Calculated properties

α-cristobalite SiO2(101) slab bearing 4.9 single silanols (≡Si-OH) per square nanometer of surface, band of the Hf-O stretch of OH bonded to Hf (mixed with the bend of OH bonded to Hf; the lower in wavenumber of 2 such; 2 modes per cell) at the reacting site before the step Hf-O-H* + HfCl4 → Hf-O-HfCl3* + HCl (earlier: HfCl4 binds at O-H and loses Cl as HCl, then H2O replaces the grafted group's Cl with OH, releasing HCl (three times)), in-plane cell area of 1.6 nm² by DFT-PBEsol (remark: such values missed their lab check in r2SCAN+rVV10) → harmonic wavenumber (intensity-weighted mean) 531 cm-1
hydroxylated (-111) face of monoclinic-phase HfO2 with singly coordinated OH at 2.3 nm⁻² and bridging OH at 2.3 nm⁻², band of the bend of OH bonded to Hf (one mode per cell) at the reacting site before the step O-H* + AlMe3 → O-AlMe2* + CH4, in-plane cell area of 1.3 nm² by rev-vdW-DF2 (remark: such values missed their lab check in r2SCAN+rVV10) → harmonic wavenumber 679 cm-1